DFT (r2SCAN) gives interstitial gallium diffusion in NbN (niobium mononitride) (space group #187) a Bader charge on Ga at the saddle point of 0.70 e, a transition-state gallium magnetic moment of 0 Bohr magnetons, a saddle-point relaxation volume of 23.9 Å3, a shortest Ga-N interatomic distance at the saddle point of 1.85 Å and a shortest Ga-Nb interatomic distance at the saddle point of 2.23 Å.
r2SCAN on r2SCAN+rVV10 geometries predicts that a Ga atom (in a molecule with no bond to the surface; bonded to 3 C) of intact adsorbed GaEt3 on Ru(0001), with a full layer of H in fcc hollows (coverage 0.99 per nm²) has a ground-state QTAIM charge of Ga of 1.20 e.
r2SCAN on r2SCAN+rVV10 geometries predicts that a surface Ga atom (bonded to H and 3 O; 0.1 Å above the adsorbate-free surface's top heavy atom) beside reacted GeH4 (split into GeH3 (on O) and H (on Ga)) on bare (010) face of beta-Ga2O3 (areal coverage of 0.73 per square nanometer) (remark: the surface is metastable, as it has a lower form; other products may be lower) has a ground-state QTAIM charge of Ga of 1.63 e and a net Bader charge of the core-ionized gallium atom, core-hole charge included of 2.02 e.
DFT (r2SCAN) predicts that Ga migration by the vacancy mechanism in RhAl (space group Pm-3m) (on Al's site, paired with a vacancy of Al) has a net atomic charge of Ga from Bader analysis, lowest-energy state of 0.58 e, a m_Ga, lowest-energy state of 0 Bohr magnetons, a ΔV_rel (ground state) of -5.6 Å3, a closest Ga-Rh contact in the lowest-energy structure of 2.55 Å and a closest Ga-Al contact in the lowest-energy structure of 2.98 Å.
DFT (r2SCAN) gives vacancy-mediated gallium diffusion in NbAl3 (niobium trialuminide) (space group #139) (replacing aluminum, with an aluminum-site vacancy as its partner) a Bader charge on Ga at the saddle point of -0.83 e, a transition-state gallium magnetic moment of 0 Bohr magnetons, a saddle-point relaxation volume of -1.4 Å3, a shortest Ga-Al interatomic distance at the saddle point of 2.69 Å and a shortest Ga-Nb interatomic distance at the saddle point of 2.83 Å.
DFT (r2SCAN) predicts that Ga migration by the vacancy mechanism in RuAl (space group Pm-3m) (on Ru's site, paired with a vacancy of Ru) has a Bader charge on Ga at the saddle point of -0.46 e, a transition-state gallium magnetic moment of 0 Bohr magnetons, a saddle-point relaxation volume of 5.1 Å3, a shortest Ga-Al interatomic distance at the saddle point of 2.68 Å and a shortest Ga-Ru interatomic distance at the saddle point of 2.79 Å.
DFT (r2SCAN) gives Mg on Ga's site next to O on P's site in zinc-blende GaP (space group F-43m) (charge -2) a Bader charge on a single Ga atom at 4.1 Å from the defect centre of 0.78 e, a Bader charge on a single Ga atom at 4.4 Å from the defect centre of 0.79 e, a ⟨q_Bader⟩ over 4 P atoms at 4.4 Å from the defect centre of -0.81 e and a ⟨q_Bader⟩ over 2 Ga atoms at 4.5 Å from the defect centre of 0.78 e.
DFT (r2SCAN) gives Be on Ga's site next to Ga on As's site in zinc-blende GaAs (space group F-43m) (charge -1) a Bader charge on a single Ga atom at 1.6 Å from the defect centre of 0.06 e, a ⟨q_Bader⟩ over 3 As atoms at 2.9 Å from the defect centre of -1.02 e, a ⟨q_Bader⟩ over 3 Ga atoms at 3.1 Å from the defect centre of 0.43 e, a ⟨q_Bader⟩ over 2 Ga atoms at 4.1 Å from the defect centre of 0.67 e, a ⟨q_Bader⟩ over 3 As atoms at 4.3 Å from the defect centre of -0.67 e and a ⟨q_Bader⟩ over 3 Ga atoms at 4.9 Å from the defect centre of 0.65 e.
r2SCAN on r2SCAN+rVV10 geometries predicts that a surface Ga atom (bonded to 3 As, and to P of the adsorbate; 0.6 Å below the adsorbate-free surface's top heavy atom) beside intact adsorbed PH3 on bare In0.5Ga0.5As(110) (coverage 0.69 per nm²) (remark: the alloy is an ordered stand-in) has a ground-state QTAIM charge of Ga of 0.69 e and a net Bader charge of the core-ionized gallium atom, core-hole charge included of 0.62 e.
DFT (r2SCAN) predicts that the aluminum–lithium complex (Al(Ga)–Li(Ga)) in wurtzite gallium(III) nitride (defect charge of -2) has a ⟨q_Bader⟩ over 2 Ga atoms at 3.5 Å from the defect centre of 1.60 e and a Bader charge on a single Ga atom at 4.2 Å from the defect centre of 1.60 e.
DFT (r2SCAN) gives the gallium–hydrogen complex (Ga(Si)–H(i)) in 4H-silicon carbide (4H polytype, charge 0, on the Si site with 4 C at 1.89 to 1.90 Å, atom: Ga with 1 H at 1.70 Å and 4 C at 1.92 to 2.45 Å, part of the defect) a Ga Bader charge q (ground state) of 1.23 e.
r2SCAN on r2SCAN+rVV10 geometries predicts that a Ga atom (in C2H6Ga; bonded to 2 C, and to 2 O of the surface) of reacted GaMe3 (split into C2H6Ga (on O) and CH3 (on Al)) on bare amorphous Al2O3 substrate (areal coverage of 0.90 per square nanometer) (remark: one small patch, and a learned potential made the glass; other products may be lower) has a ground-state QTAIM charge of Ga of 1.44 e, a net Bader charge of the core-ionized gallium atom, core-hole charge included of 1.74 e and a Bader electrons gained by the adsorbate upon core-hole creation (overestimates the charge transfer) of 0.23.